Within r²SCAN, Br6 Ca1 Rb1 Sb1 [P-31m] is found to have a harmonic average of the effective mass of holes over crystal directions of 1.930 m_0 and a ΔE vs. P312 order of 67.83 meV/atom.
Within GGA-PBEsol, ordered Mg₀.₆Hg₀.₄Se [I-4m2] (+1.5% biaxial strain in the (001) plane, other dimensions held) is found to have a harmonic average of the effective mass of holes over crystal directions of 0.260 m_0, a total energy per atom referenced to zero strain of 3.828 meV/atom and an average in-plane stress (tensile positive) of 1.486 GPa.
O6 P1 V1 Zn1 [Cm] was studied in r²SCAN (remark: doubtful), where its harmonic average of the effective mass of holes over crystal directions equals 4.537 m_0.
F1 Te1 Y1 [P6₃/mmc] was studied in EV93, where its harmonic average of the effective mass of holes over crystal directions equals 0.331 m_0.
Within r²SCAN, Cu2 Se4 Zn1 Zr1 [I-42m] (remark: doubtful) is found to have a harmonic average of the effective mass of holes over crystal directions of 1.896 m_0.
Within GLLB-SC, C1 Hf2 N4 [P-3m1] (+3% biaxial strain in the (0001) plane) (remark: doubtful) is found to have a harmonic average of the effective mass of holes over crystal directions of 1.097 m_0.
Si2GeC3 [Cm] (+1.6% biaxial strain in the (100) plane) was studied in GGA-PBEsol, where its harmonic average of the effective mass of holes over crystal directions equals 0.682 m_0, its total energy per atom referenced to zero strain equals 8.713 meV/atom and its average in-plane stress (tensile positive) equals 8.381 GPa.
Cd1 O2 S12 Si4 Sr4 Zn1 [P-4] (+2% uniaxial strain along [100]) was studied in GGA-PBEsol (remark: doubtful), where its harmonic average of the effective mass of holes over crystal directions equals 1.201 m_0.
Within GGA-PBEsol, wurtzite-stannite MgCu₂SiS₄ (+1.5% biaxial strain in the (100) plane, other dimensions held) is found to have a harmonic average of the effective mass of holes over crystal directions of 0.753 m_0, a total energy per atom referenced to zero strain of 4.349 meV/atom and an average in-plane stress (tensile positive) of 2.617 GPa.
Al7 P6 Sb1 [Cm] was studied in BEEF-vdW, where its harmonic average of the effective mass of holes over crystal directions equals 0.369 m_0.
Within HSE06, C₁₃H₁₁Br₂N₂Sb [Cm] (+1.6% biaxial strain in the (001) plane) (remark: doubtful: this method may have relaxed the cell to another structure than the given one) is found to have a harmonic average of the effective mass of holes over crystal directions of 8.975 m_0.
Ca2 Hg1 O3 [Immm] was studied in GGA-PBEsol (remark: doubtful), where its harmonic average of the effective mass of holes over crystal directions equals 1.023 m_0.